Computed values

r2SCAN run on C7 Ta4 Zr3 (Cm) finished: unit-cell parameter a = 5.584 Å, b-axis lattice constant = 3.223 Å, c-axis lattice parameter = 18.56 Å
rSCAN run on Cl4 F2 K1 Rb1 (P4/mmm) (remark: doubtful: it includes the strain energy of another functional's geometry) finished: ΔE_mix vs. P4/mmm RbCl2F and P4/mmm KCl2F = 4.525 meV atom⁻¹
r2SCAN+D3(BJ)-ATM run on palladium tetrafluoride (Cmce), sheet, 1 layer finished: E_vac − E_F = 9.58 eV
SOGGA run on CoCuAu4Sn8 (P-1) finished: DOS within ~0.4 eV of E_F = 0.429 states/eV per atom
HSE06 run on Am1 F2 O2 Rb1(11-20) surface (R-3m), 4.2 Å film finished: ionisation energy = 5.79 eV
PBEsol run on B2 Cr1 W1(1 0 0) surface (I4_1md), 4.5 Å film finished: nearest-neighbor distance averaged over all atoms = 1.973 Å, geometric slab thickness excluding atomic radii = 2.987 Å, smallest interatomic separation = 1.748 Å
r2SCAN run on P2 S6 Th1 (P4_2/m), neutral P vacancy (V_P), 36-atom cell finished: calculated energy gap between occupied and unoccupied states = 0.936 eV
HSE06 run on Al1 Cl1 Hg1 S1(11-20) surface (P3m1), 5.4 Å film finished: electron affinity (EA) = 3.59 eV
optB88-vdW run on Ru3 Ta1 Ti2(0 1 0) surface (Cmmm), 19.5 Å film finished: E_vac − E_F = 4.25 eV
r2SCAN run on Al4 Ge2 La2 Rh1 (I4/mmm) finished: DOS within ~0.2 eV of E_F = 0.428 states/eV per atom
SevenNet-l3i5 (machine-learned potential) run on Ru1 Ta2 W2 (I4/mmm), neutral Ru on the Ta site (Ru_Ta), 25-atom cell, from the pure elements finished: formation enthalpy = -0.14 eV
PBEsol run on Ba1 K1 Sb1(11-20) surface (P6_3/mmc), 8.9 Å film finished: surface energy γ = 0.46 J/m²
MS2 run on O1 Sb2 Sr4 (I4mm) finished: calculated smallest direct gap = 1.349 eV
r2SCAN run on Tl2CdGeSe4 (I-42m), neutral Ge-on-Se antisite, 32-atom cell finished: mean radial displacement of the defect's first coordination shell (positive outward) = -0.068 Å, displacement d_max of the most displaced host atom = 0.416 Å
PBEsol+U run on Mn1 Ni1 O7 V2 (C2) (remark: not the ground state) finished: maximum spin magnetic moment on a single atom = 4.526 μB
LDA run on AgTaF6 (P42/mcm), Br substituting for F (site 1 of 2), 1 in 24 (remark: doubtful: it includes the strain energy of another functional's geometry) finished: substitution energy = 2.54 eV
PBEsol run on B4 Sc1 V1(11-20) surface (P6/mmm), 4.5 Å film finished: E_vac − E_F = 4.59 eV
PBEsol run on Mg4As3 (I-43d), Pb substituting for Mg, 1 in 16 finished: substitution energy = 1.25 eV
r2SCAN run on Mn2 O5 Sr2 (Pbam), Ti-on-Mn substitution (Ti_Mn), 1 in 8 (remark: not the ground state) finished: unit-cell parameter a = 5.535 Å, b-axis lattice constant = 10.79 Å, c-axis lattice parameter = 3.855 Å, average nearest-neighbor distance at the 5-coordinate dopant site = 1.906 Å, ΔV/V (per-atom volumes) = 1.224 %
LDA run on Lu2 O7 Zr2(1 1 0) surface (C2/m), 10.9 Å film finished: electron affinity (EA) = 3.52 eV
PBEsol run on Co1 Fe5 Mn2(1 0 0) surface (I4mm), 5.9 Å film finished: DOS within ~0.2 eV of E_F = 1.390 states/eV per atom, spin polarisation in the vicinity of the Fermi level = 16.09 %, maximum spin magnetic moment on a single atom = 2.565 μB
HSE06 run on Y4AsSe3 (Pm-3m), Cl substituting for Se, 1 in 12 finished: DOS within ~0.4 eV of E_F = 0.403 states/eV per atom
LDA run on Al1 Ir2 Ti1 Y1(1 0 0) surface (I-4m2), 4.0 Å film (remark: doubtful) finished: DOS within ~0.2 eV of E_F = 0.775 states/eV per atom
MS-PBEl run on Au1 Zr1 (P4/nmm) (remark: doubtful: it includes the strain energy of another functional's geometry) finished: enthalpy of formation = -0.64 eV/atom
HSE06 run on Tl2HgSe2 (P21/c), neutral Hg interstitial, 30-atom cell, from the pure elements (remark: doubtful: it includes the strain energy of another functional's geometry) finished: formation enthalpy = 1.19 eV
HSEsol run on ordered Hf0.6Zr0.4Se2, sheet finished: electron affinity (EA) = 5.02 eV
HISS run on Al2 Co1 Hf1(0 0 1) surface (Cmcm), 9.9 Å film finished: calculated band-gap energy = 0.00 eV
BLYP run on Hf4 Pd1(1 1 0) surface (I4/mmm), 6.8 Å film finished: DOS within ~0.2 eV of E_F = 1.178 states/eV per atom
PBEsol+DMFT run on iron disilicide, (110) film, about 8 Å thick finished: largest lasting magnetic moment of any d shell in the paramagnetic regime = 0.340 μB, max. instantaneous d moment = 1.727 μB, quasiparticle mass renormalisation = 1.336
EAM (force field) run on TiPd2Au4 (C2/m) finished: modulus of rigidity (Hill average) = 31.25 GPa, Hill-averaged Young's modulus = 87.94 GPa, VRH Poisson's ratio = 0.407, longitudinal wave speed c_L in a polycrystal = 3.645 km s⁻¹, aggregate shear-wave velocity V_S = 1.444 km s⁻¹, Debye temperature (elastic) = 191.0 K
HISS run on Ge1 O4 Ti1(1 1 0) surface (C2/m), 10.5 Å film finished: calculated smallest direct gap = 5.342 eV
rev-vdW-DF2 run on Mg1 Sn2 (R32), In-on-Mg substitution (In_Mg), 1 in 8 (remark: doubtful) finished: DOS within ~0.4 eV of E_F = 0.438 states/eV per atom